## beta-Ga2O3 (C2/m), C on O's site next to C on O's site, charge -1, spin 1/2, on the O site with 3 Ga at a mean 1.87 Å and the O site with 3 Ga at a mean 1.87 Å, about C2h symmetry, nucleus: C with 1 C at 1.47 Å and 3 Ga at 1.99 Å, part of the defect and with the most spin, mean of 2 alike
PBEsol on HSE06 geometries results
isotropic HFCC for ¹³C: 11.7 MHz
¹³C anisotropic hyperfine parameter b (A∥ = a + 2b): 25.2 MHz
spin-up minus spin-down electron count in the atom's Voronoi cell: 0.263 electrons

## 4H-silicon carbide, N interstitial defect paired with an O interstitial defect (N_i–O_i), 4H polytype, charge +2, spin 1/2, about Cs symmetry, nucleus: C with 4 Si at 1.77 to 1.91 Å, 2.78 Å from the atom with the most spin, mean of 2 alike
DFT-HSE06 results
isotropic HFCC for ¹³C: 16.8 MHz
¹³C anisotropic hyperfine parameter b (A∥ = a + 2b): 2.94 MHz
spin-up minus spin-down electron count in the atom's Voronoi cell: 0.026 electrons
atomic s spin population ρ_s (PAW sphere): 0.003 electrons
p-orbital spin population in the atom's PAW sphere: 0.015 electrons

## β-silicon nitride, C-for-N substitution paired with a N monovacancy (C_N–V_N), charge +1, spin 1/2, on the N site with 3 Si at a mean 1.74 Å and the N site with 3 Si at a mean 1.74 Å, about C1 symmetry, nucleus: C with 3 Si at 1.82 to 1.85 Å, part of the defect and with the most spin
DD-PBE0 on HSE06 geometries results
remark: this charge is never the stable one
isotropic HFCC for ¹³C: 64.6 MHz
¹³C anisotropic hyperfine parameter b (A∥ = a + 2b): 66.8 MHz
spin-up minus spin-down electron count in the atom's Voronoi cell: 0.784 electrons

## hexagonal lanthanum oxide (P-3m1), C-for-La substitution (C_La), charge +3, spin 1, about C1 symmetry, nucleus: C with 3 O at 1.28 to 1.31 Å and 2 La at 3.10 to 3.21 Å, part of the defect, 3.82 Å from the atom with the most spin
DD-PBE0 on HSE06 geometries results
remark: a lower, rearranged state exists; not fully relaxed
isotropic HFCC for ¹³C: -1.76 MHz
¹³C anisotropic hyperfine parameter b (A∥ = a + 2b): 0.34 MHz
spin-up minus spin-down electron count in the atom's Voronoi cell: -0.002 electrons

## α-quartz silica (P3221), C-for-Si substitution paired with a native O interstitial (C_Si–O_i), charge -1, spin 1/2, about C1 symmetry, nucleus: C with 4 O at 1.32 to 1.42 Å, part of the defect, 2.77 Å from the atom with the most spin
DD-PBE0 on HSE06 geometries results
remark: this charge is never the stable one
isotropic HFCC for ¹³C: -5.26 MHz
¹³C anisotropic hyperfine parameter b (A∥ = a + 2b): 1.03 MHz
spin-up minus spin-down electron count in the atom's Voronoi cell: -0.003 electrons

## cubic carbon (Fd-3m), monovacancy paired with a H interstitial defect (V_C–H_i), charge -1, spin 1, about C3v symmetry, nucleus: C with 4 C at 1.49 to 1.55 Å, 1.49 Å from the atom with the most spin, mean of 3 alike
PBEsol on HSE06 geometries results
isotropic HFCC for ¹³C: -7.37 MHz
¹³C anisotropic hyperfine parameter b (A∥ = a + 2b): 0.69 MHz
spin-up minus spin-down electron count in the atom's Voronoi cell: 0.000 electrons

## c-silicon, C–vacancy pair (C_Si–V_Si), charge +1, spin 1/2, about C3v symmetry, nucleus: C with 3 Si at 1.91 Å, part of the defect and with the most spin
r²SCAN on HSE06 geometries results
remark: sensitive to the k-mesh; in a test radical the isotropic part was over 25% off the all-electron value
isotropic HFCC for ¹³C: 103 MHz
¹³C anisotropic hyperfine parameter b (A∥ = a + 2b): 45.9 MHz

## α-alumina (R-3c), C-for-Al substitution (C_Al), charge +3, spin 1, about C1 symmetry, nucleus: C with 3 O at 1.29 to 1.30 Å, part of the defect, 2.84 Å from the atom with the most spin
DFT-HSE06 results
isotropic HFCC for ¹³C: -0.10 MHz
¹³C anisotropic hyperfine parameter b (A∥ = a + 2b): 0.55 MHz
spin-up minus spin-down electron count in the atom's Voronoi cell: 0.001 electrons
p-orbital spin population in the atom's PAW sphere: 0.001 electrons